Compound, System, Method, Remark, Initial-state ΔBE(O 1s) vs. the O mean in the defect-free film [eV], "Initial-state contribution to the O 1s binding energy shift, referenced to the same atom with no defect present [eV]"
amorphous ternary oxide containing indium and zinc in a mole ratio of 5 to 1, "O atom (bonded to 4 In; 3.45 Å from the defect) at interstitial H (charge -1; as a hydroxyl; nearest metals Zn at 2.5 Å, In at 2.6 Å, In at 2.6 Å, In at 2.7 Å and In at 3.1 Å)", r2SCAN, "not checked against measurements; a learned potential made the glass; it may ionize in a larger cell; metals trap two of the electrons, and in HSE06 such forms are almost never as stable as charge +1; includes a lasting rearrangement of the glass; without the cell's charged background, about 0.2 eV higher per unit of positive charge; with the core hole its sign may differ", 0.29, -0.04
amorphous In-Ga-Zn oxide (In:Ga:Zn = 3:1:2), "O atom (bonded to 1 In and 2 Ga; 2.70 Å from the defect) at an O vacancy (charge 0; the missing O was bonded to 4 In; nearest metals In at 2.0 Å, In at 2.1 Å, In at 2.2 Å, In at 2.6 Å and Ga at 3.5 Å)", r2SCAN, not checked against measurements; a learned potential made the glass; includes a lasting rearrangement of the glass; with the core hole its sign may differ, 0.31, 0.19
amorphous ternary oxide containing indium and zinc in a mole ratio of 1 to 2, "O atom (bonded to 1 In and 3 Zn; 1.74 Å from the defect) at interstitial H (charge -1; as a hydroxyl; nearest metals Zn at 2.4 Å, Zn at 2.4 Å, Zn at 2.4 Å, Zn at 2.4 Å and In at 2.5 Å)", r2SCAN, "not checked against measurements; a learned potential made the glass; it may ionize in a larger cell; metals trap two of the electrons, and in HSE06 such forms are almost never as stable as charge +1; without the cell's charged background, about 0.2 eV higher per unit of positive charge; with the core hole its sign may differ", -0.49, 0.03
amorphous ternary oxide containing gallium and zinc in a mole ratio of 1 to 2, "O atom (bonded to 2 Ga and 1 Zn; 3.85 Å from the defect) at interstitial H (charge -1; as H on metal; nearest metals Zn at 1.6 Å, Zn at 1.7 Å, Zn at 2.0 Å, Zn at 2.7 Å and Zn at 3.4 Å)", r2SCAN, "not checked against measurements; a learned potential made the glass; usually not the lowest form at this charge; without the cell's charged background, about 0.2 eV higher per unit of positive charge; with the core hole its sign may differ", 0.53, 0.00
amorphous ternary oxide containing gallium and zinc in a mole ratio of 5 to 1, "O atom (bonded to 3 Ga; 3.89 Å from the defect) at interstitial H (charge -1; as a hydroxyl; nearest metals Ga at 2.4 Å, Ga at 2.6 Å, Ga at 2.7 Å, Zn at 3.0 Å and Ga at 3.2 Å)", r2SCAN, "not checked against measurements; a learned potential made the glass; metals trap two of the electrons; without the cell's charged background, about 0.2 eV higher per unit of positive charge; with the core hole its sign may differ", 0.37, -0.18
amorphous ternary oxide containing indium and zinc in a mole ratio of 2 to 1, "O atom (bonded to 4 In; 2.64 Å from the defect) at an O vacancy holding one H (charge +1; as H on metal; the missing O was bonded to 3 In and 1 Zn; nearest metals Zn at 2.0 Å, In at 2.1 Å, In at 2.2 Å, In at 2.8 Å and In at 3.5 Å)", r2SCAN, "not checked against measurements; a learned potential made the glass; without the cell's charged background, about 0.2 eV higher per unit of positive charge; with the core hole its sign may differ", -0.18, 0.10
amorphous In-Ga-Zn oxide (In:Ga:Zn = 2:1:3), "O atom (bonded to 1 In and 2 Ga; 2.53 Å from the defect) at interstitial H (charge -1; as H on metal; nearest metals Zn at 1.7 Å, Ga at 1.8 Å, In at 2.6 Å, Ga at 3.0 Å and Zn at 3.0 Å)", r2SCAN, "not checked against measurements; a learned potential made the glass; usually not the lowest form at this charge; without the cell's charged background, about 0.2 eV higher per unit of positive charge; with the core hole its sign may differ", -0.26, -0.32
amorphous ternary oxide containing gallium and zinc in a mole ratio of 2 to 1, "O atom (bonded to 2 Ga and 1 Zn; 3.14 Å from the defect) at interstitial H (charge -1; as H on metal; nearest metals Ga at 1.6 Å, Zn at 2.1 Å, Zn at 2.8 Å, Ga at 2.9 Å and Zn at 3.5 Å)", r2SCAN, "not checked against measurements; a learned potential made the glass; usually not the lowest form at this charge; includes a lasting rearrangement of the glass; without the cell's charged background, about 0.2 eV higher per unit of positive charge; with the core hole its sign may differ", 0.01, -0.09
a-InGaZnO (In:Ga:Zn = 1:3:2), "O atom (bonded to 2 In and 1 Ga; 3.19 Å from the defect) at an O vacancy (charge +2; the missing O was bonded to 2 In, 1 Ga and 1 Zn; nearest metals Zn at 2.2 Å, In at 2.3 Å, In at 2.3 Å, Ga at 2.9 Å and Ga at 3.2 Å)", r2SCAN, "not checked against measurements; a learned potential made the glass; without the cell's charged background, about 0.2 eV higher per unit of positive charge; with the core hole its sign may differ", 0.20, 0.19
a-InGaZnO (In:Ga:Zn = 1:2:1), "O atom (bonded to 2 Ga and 1 Zn; 2.99 Å from the defect) at an O vacancy holding one H (charge +1; as H on metal; the missing O was bonded to 1 In and 2 Ga; nearest metals Ga at 1.8 Å, Ga at 2.2 Å, In at 3.3 Å, In at 3.4 Å and Ga at 3.5 Å)", r2SCAN, "not checked against measurements; a learned potential made the glass; without the cell's charged background, about 0.2 eV higher per unit of positive charge; with the core hole its sign may differ", 0.14, 0.05
amorphous ternary oxide containing indium and gallium in a mole ratio of 1 to 2, "O atom (bonded to 1 In and 2 Ga; 3.78 Å from the defect) at an O vacancy holding two H (charge +2; as one H on metal and a hydroxyl; the missing O was bonded to 3 Ga; nearest metals Ga at 2.0 Å, Ga at 2.1 Å, Ga at 2.3 Å, Ga at 2.8 Å and Ga at 3.1 Å)", r2SCAN, "not checked against measurements; a learned potential made the glass; without the cell's charged background, about 0.2 eV higher per unit of positive charge; with the core hole its sign may differ", -0.68, -0.02
amorphous ternary oxide containing indium and gallium in a mole ratio of 3 to 1, "O atom (bonded to 2 In and 1 Ga; 3.21 Å from the defect) at interstitial H (charge -1; as a hydroxyl; nearest metals Ga at 2.7 Å, Ga at 2.7 Å, In at 2.8 Å, In at 2.8 Å and Ga at 3.2 Å)", r2SCAN, "not checked against measurements; a learned potential made the glass; metals trap two of the electrons, and in HSE06 such forms are almost never as stable as charge +1; includes a lasting rearrangement of the glass; without the cell's charged background, about 0.2 eV higher per unit of positive charge; with the core hole its sign may differ", -0.14, 0.11
a-InGaZnO (In:Ga:Zn = 2:3:1), "O atom (bonded to 2 Ga and 1 Zn; 2.02 Å from the defect) at interstitial H (charge +1; as a hydroxyl; nearest metals Ga at 2.6 Å, In at 2.7 Å, In at 2.7 Å, Zn at 3.2 Å and Ga at 3.2 Å)", r2SCAN, "not checked against measurements; a learned potential made the glass; includes a lasting rearrangement of the glass; without the cell's charged background, about 0.2 eV higher per unit of positive charge; with the core hole its sign may differ", 0.24, 0.20
amorphous ternary oxide containing indium and gallium in a mole ratio of 2 to 1, "O atom (of a hydroxyl; neighbours Ga at 1.93 Å (which has 5 O), In at 2.34 Å (6 O), In at 2.40 Å (5 O); H at 0.984 Å; 0.98 Å from the defect) at interstitial H (charge -1; as a hydroxyl; nearest metals Ga at 2.4 Å, In at 2.5 Å, In at 2.7 Å, In at 2.9 Å and In at 3.0 Å)", r2SCAN, "not checked against measurements; a learned potential made the glass; the structure isn't a minimum in HSE06; it may ionize in a larger cell; metals trap two of the electrons, and in HSE06 such forms are almost never as stable as charge +1; without the cell's charged background, about 0.2 eV higher per unit of positive charge; with the core hole its sign may differ", 1.20, 0.62
amorphous InGaZnO4 with a low mass density of 5.53 g cm⁻³, "O atom (bonded to 1 In, 2 Ga and 1 Zn; 2.65 Å from the defect) at an O vacancy (charge 0; the missing O was bonded to 2 In and 2 Ga; nearest metals Ga at 1.8 Å, In at 1.9 Å, Ga at 2.4 Å, In at 2.6 Å and Ga at 3.4 Å)", r2SCAN, not checked against measurements; a learned potential made the glass; with the core hole its sign may differ, 0.91, 0.06
amorphous ternary oxide containing gallium and zinc in a mole ratio of 1 to 5, "O atom (bonded to 1 Ga and 3 Zn; 2.69 Å from the defect) at an O vacancy (charge +2; the missing O was bonded to 1 Ga and 2 Zn; nearest metals Ga at 2.4 Å, Zn at 2.7 Å, Zn at 2.7 Å, Zn at 2.7 Å and Zn at 2.8 Å)", r2SCAN, "not checked against measurements; a learned potential made the glass; without the cell's charged background, about 0.2 eV higher per unit of positive charge; with the core hole its sign may differ", 0.49, 0.33